Computed values

r²SCAN gives the (100) surface plane of Cu8Rh (No. 139) an electron work function of 4.56 eV.